HSE06 hybrid DFT gives the (110) facet of TiNb (P4/mmm, no. 123) (7.2 Å film) a theoretical band-gap energy of 0.0 eV.